DFT results

When CaCN2 [R-3m] (+1.6% biaxial strain in (0001), no Poisson relaxation) is calculated with PBEsol, the harmonic average of the effective mass of holes over crystal directions is 0.846 m_0, the strain energy is 2.744 meV/atom and the mean biaxial stress (tension positive) is 2.104 GPa.